tetragonal dipotassium polonide in I4/mmm, No. 139
functional: DFT (PBEsol)
average high-frequency dielectric constant: 3.962
long-wavelength refractive index n_∞ averaged over polarisation directions: 1.991
extraordinary minus ordinary refractive index: 0.001

monoclinic ordered Mg₀.₈Zn₀.₂S₀.₄Te₀.₂Se₀.₄ in Cm, No. 8
functional: DFT (PBEsol)
average high-frequency dielectric constant: 5.221
long-wavelength refractive index n_∞ averaged over polarisation directions: 2.285